DFT results

| Formula | System | Theory | Remark | Core-level O 1s binding energy (from the vacuum level of the adsorbate-free surface, calibrated to one measured line) [eV] | Core-level O 1s binding-energy shift (relative to the substrate's own line) [eV] |
|---|---|---|---|---|---|
| low-cristobalite SiO₂ (101) facet carrying trimethylsilyloxy groups at 2.4/nm² and OH at 2.4/nm² | surface O atom (bonded to Si, and to O of the adsorbate; 5.5 Å below the adsorbate-free surface's top heavy atom) beside adsorbed atomic O, surface concentration Γ = 0.61 nm⁻² | HSE06 ΔSCF on r2SCAN+rVV10 geometries | its lab check passed, but had no case like this; one of several forms of this termination; at best metastable, as a reacted form is lower; a bond of the surface opens; less sure, as electrons probably drifted into a level that the hole pulls down | 538.39 | 1.16 |